[r2SCAN] Mn5B3 (I4/mcm): bulk modulus B = 194 GPa
[r2SCAN] LaIr3Ga2 (P6/mmm): bulk modulus B = 183 GPa
[r2SCAN] CaBiCrO5 (Pbca): bulk modulus B = 72 GPa
[r2SCAN] Nd3SbO7 (Cmcm): bulk modulus B = 142 GPa
[r2SCAN] Mg8Hg3RhS12 (P1): bulk modulus B = 60 GPa
[r²SCAN+rVV10] Cs2HgSnTe4 (I-42m): bulk modulus B = 19 GPa
[r²SCAN+rVV10] CsPrZnTe3 (Cmcm): bulk modulus B = 21 GPa
[r2SCAN] Mn3RuAl4 (Pmma): bulk modulus B = 104 GPa